{"compound": "Co5Ge2B", "space_group": "I4/mcm", "system": "(112) surface", "method": "r²SCAN", "WF [eV]": 4.70}
{"compound": "hexagonal intermetallic PdBi(101̄1) surface", "space_group": "P6₃/mmc", "method": "r²SCAN", "WF [eV]": 4.40}
{"compound": "tetragonal intermetallic Zr₆RuOs₂(102) surface", "space_group": "I4/mcm", "method": "r²SCAN", "WF [eV]": 3.75}
{"compound": "orthorhombic intermetallic RhGa₆(101) surface", "space_group": "Ccce", "method": "GGA-PBEsol", "WF [eV]": 4.37}
{"compound": "Cs2Au6Br", "space_group": "P-3", "system": "(2-1-17) surface", "method": "r2SCAN+rVV10", "WF [eV]": 3.68}
{"compound": "A15 Mo₃Ge(221) surface", "method": "r²SCAN", "WF [eV]": 4.18}
{"compound": "rhombohedral F3 Nb2 O3(0001) surface", "space_group": "R3̄m", "method": "r²SCAN", "WF [eV]": 5.20}
{"compound": "orthorhombic ScTaB₄ (scandium tantalum boride)", "space_group": "Pbam", "system": "(041)-oriented surface", "method": "r²SCAN", "WF [eV]": 4.14}
{"compound": "tetragonal Zr₂N (zirconium nitride)", "space_group": "P4₂/mnm", "system": "(310)-oriented surface", "method": "r²SCAN", "WF [eV]": 3.75}
{"compound": "cubic intermetallic ScPb₃(331) surface", "space_group": "Pm3̄m", "method": "r²SCAN", "WF [eV]": 3.76}
{"compound": "cubic Y₁₁Fe₁₂C₁₈ (yttrium iron carbide)", "space_group": "I4̄3m", "system": "(110)-oriented surface", "method": "r²SCAN", "WF [eV]": 3.12}
{"compound": "cubic intermetallic PdIn(110) surface", "space_group": "Pm3̄m", "method": "GGA-PBEsol", "WF [eV]": 4.59}
{"compound": "ThSi2-type barium digermanide(110) surface", "method": "r²SCAN", "WF [eV]": 3.13}
{"compound": "YZr2N3", "space_group": "P4/nmm", "system": "(110) surface", "method": "r²SCAN", "WF [eV]": 1.98}
{"compound": "Tm5Pb3Ge", "space_group": "P63/mcm", "system": "(10-10) surface", "method": "GGA-PBEsol", "WF [eV]": 4.32}
{"compound": "ScSi", "space_group": "Pnma", "system": "(211) surface", "method": "r²SCAN", "WF [eV]": 3.78}
{"compound": "trigonal intermetallic Sc₄Hf₂Tc₃Al₃(011̄2) surface", "space_group": "P3̄m1", "method": "r²SCAN", "WF [eV]": 3.79}
{"compound": "tetragonal B1 C2 Pr2(110) surface", "space_group": "I4/mmm", "method": "r²SCAN", "WF [eV]": 2.47}
{"compound": "Ta5Nb4Ni28", "space_group": "C2/m", "system": "(001) surface, no spin", "method": "r²SCAN", "WF [eV]": 4.47}
{"compound": "Sc2Tc3Ru", "space_group": "P63/mmc", "system": "(10-12) surface", "method": "r²SCAN", "WF [eV]": 3.78}
{"compound": "orthorhombic HfW₂N₄ (hafnium tungsten nitride)", "space_group": "Pnnm", "system": "(011)-oriented surface", "method": "r²SCAN", "WF [eV]": 3.92}
{"compound": "YCoC", "space_group": "P42/mmc", "system": "(102) surface", "method": "r²SCAN", "WF [eV]": 3.60}
{"compound": "Sc3As2Te", "space_group": "P-3m1", "system": "(01-13) surface", "method": "GGA-PBEsol", "WF [eV]": 3.93}
{"compound": "orthorhombic ScMo₂C₂H(010) surface", "space_group": "Immm", "method": "GGA-PBEsol", "WF [eV]": 2.07}